First-principles data

Cd2SSe [P-4m2, tetragonal], neutral Cd vacancy, 32-site supercell | PBE | mean outward shift of the defect site's first shell of neighbours: -0.117 Å | largest shift of a host atom: 0.214 Å
Hf2Mn [Fd-3m, cubic], Co-for-Mn substitution, 1 in every 8 substituted | PBE | density of states within about 0.4 eV of the Fermi level: 0.888 states/eV per atom
MoCoNiSi3 (11-20) [R3m, rhombohedral], 5.7 Å slab | PBE | work function: 4.44 eV
Ta (111) [Im-3m, cubic], 10.4 Å slab | PBEsol | density of states within about 0.2 eV of the Fermi level: 1.088 states/eV per atom